ωB97X-D3(BJ) run on gaseous HfBr3⁻, singlet, anion of: hafnium tribromide finished: Hf–Br interatomic distance (central atom to ligand) = 2.526 Å, smallest Br–Hf–Br bond angle = 119 °, θ_max(Br–Hf–Br) = 121 °
PBE0-D3(BJ) run on gaseous HfBr (remark: spin-orbit coupling is treated only roughly) finished: coordination bond length Hf-Br, central atom to ligand = 2.442 Å, intrinsic atomic orbital charge on the central Hf = 0.30 e, QTAIM charge on the central Hf = 0.61 e